DFT results

Compound  Space group  Theory  Energy of formation [eV per atom]  expt.
Zr2NbTe7  I4/mmm  r2SCAN+rVV10  -0.79  -
MnTe  No. 221  r²SCAN  -0.01  MnTe (P63/mmc): formation enthalpy = -108.7 kJ/mol, or -0.5633 eV/atom (298 K)
K2Mn2VO4(AsO4)  R3  r2SCAN+U  -2.14  -
Mg7Ge2Bi2  P-4m2  HSE06  -0.31  -
CaGe  No. 62  r²SCAN  -0.74  -
Zr2Nb7Pb  P4/mmm  r²SCAN  -0.03  -
ordered Hg<sub>0.25</sub>Cd<sub>0.75</sub>SbAs<sub>0.25</sub>P<sub>0.75</sub>  No. 4  HSE06  -0.04  -
Ru<sub>4</sub>Co<sub>2</sub>V<sub>2</sub>Ta<sub>3</sub>TiCaSb<sub>7</sub>  No. 160  GGA-PBEsol  -0.41  -
CaTa2O6  C2/m  r²SCAN  -3.24  -
ordered CsInTe<sub>0.5</sub>S<sub>1.5</sub>  No. 8  r2SCAN+rVV10  -1.07  -
Hf<sub>2</sub>La<sub>2</sub>O<sub>5</sub>S<sub>2</sub>  No. 139  r²SCAN  -3.45  -
Y<sub>2</sub>O<sub>2</sub>Te  No. 15  r²SCAN  -3.26  -
YSbO<sub>4</sub>  No. 13  r²SCAN  -2.60  -
Zn<sub>3</sub>DyCaNaO<sub>6</sub>  No. 19  r²SCAN  -2.32  -
Au<sub>2</sub>BeSiSe<sub>4</sub>  No. 23  r²SCAN  -0.43  -
Hf2TaCo20B6  Fm-3m  r²SCAN  -0.25  -
stibiotantalite (TaSbO<sub>4</sub>)  -  r2SCAN+rVV10  -2.47  -
BeZr<sub>4</sub>SiB<sub>6</sub>  No. 25  r²SCAN  -0.89  -
Nb<sub>4</sub>Zr<sub>2</sub>Hf<sub>2</sub>AgBa<sub>4</sub>Rb<sub>3</sub>O<sub>24</sub>  No. 35  r²SCAN  -3.10  -
Sc2BO  Cmcm  r²SCAN  -1.87  -
Nd2ScInO6  P31m  r2SCAN+rVV10  -3.28  -
Ti<sub>4</sub>Cu<sub>5</sub>Na<sub>10</sub>GeO<sub>20</sub>  No. 12  r2SCAN+U  -2.07  -
TiZnN<sub>2</sub>  No. 156  GGA-PBEsol  -0.92  -
PtPd<sub>2</sub>K<sub>3</sub>Cs<sub>3</sub>C<sub>6</sub>  No. 5  r²SCAN  -0.07  -
W<sub>2</sub>TaB<sub>3</sub>  No. 63  r2SCAN+D4  -0.57  -
NbTi<sub>2</sub>BiNa<sub>2</sub>O<sub>3</sub>F<sub>12</sub>  No. 9  r2SCANh  -3.25  -
Sn<sub>4</sub>Ag<sub>3</sub>Cu<sub>3</sub>Si<sub>6</sub>P<sub>12</sub>  No. 160  HSE06  -0.16  -
InCd<sub>4</sub>Cu<sub>4</sub>Pd  No. 160  r²SCAN  -0.07  -
ordered BeGe<sub>0.5</sub>Si<sub>0.5</sub>P<sub>2</sub>  No. 82  r²SCAN  -0.40  -
SrGe<sub>2</sub>S<sub>2</sub>  No. 164  r2SCAN+rVV10  -1.07  -
MoB<sub>2</sub>S<sub>4</sub>  No. 187  r2SCAN+rVV10  -0.68  -
ThMg<sub>2</sub>SiN<sub>4</sub>  No. 152  r²SCAN  -1.28  -